First-principles data

Within PBEsol + Landauer transport, the asymmetric 27.8° grain boundary (2 -8 7)/(-10 4 1) (Σ13) in L12 Ni3Si (remark: the same calculation in r2SCAN missed its lab check on pure metals' clean boundaries; may depend on the cell's size) is found to have a specific resistance (resistance × area) of 8.62 fΩ m², a mean electron reflection probability for incidence from the (2 -8 7) grain of 71.6 %, a mean electron reflection probability for incidence from the (-10 4 1) grain of 70.5 % and an area-normalised Landauer conductance, G/A of 0.08243 ×10¹⁵ S/m². Within r2SCAN + Landauer transport, the Σ21 (541)[-111] symmetric tilt grain boundary in bcc Mo (remark: this method missed its lab check; may not be converged) is found to have a specific resistance (resistance × area) of 0.731 fΩ m², a mean electron reflectance of 46.2 % and an area-normalised Landauer conductance, G/A of 0.6324 ×10¹⁵ S/m². Within PBEsol + Landauer transport, the fcc Rh(111) / 4 atomic planes of rock-salt TiC(001) / fcc Rh(111) junction (listed from the bottom up, matched at 15:10:15 surface cells, strained by up to 1.4%, each crystal's close-packed rows turned from the last one's by 4° then 4°, the two leads twinned) (remark: the same calculation in r2SCAN missed its lab check on sharp joins of pure metals; an idealized interface) is found to have a specific resistance (resistance × area) of 2.97 fΩ m², a mean electron reflectance of 86.8 % and an area-normalised Landauer conductance, G/A of 0.2925 ×10¹⁵ S/m². Within r2SCAN + Landauer transport, the Σ57 (871)[-111] symmetric tilt grain boundary in fcc Cu (remark: this method missed its lab check; a lower structure may exist; may depend on the cell's size) is found to have a specific resistance (resistance × area) of 0.0641 fΩ m², a mean electron reflectance of 6.97 % and an area-normalised Landauer conductance, G/A of 1.088 ×10¹⁵ S/m².